Computed values

Q: What does r2SCAN meta-GGA give for the Al_Mo + B_i defect complex in Mo [Im-3m] (supercell of 108 sites, pair distance 2.21 Å, 4 shared host neighbours, B with 5 neighbouring Mo)?
A: The minimum B-Mo distance is 1.98 Å.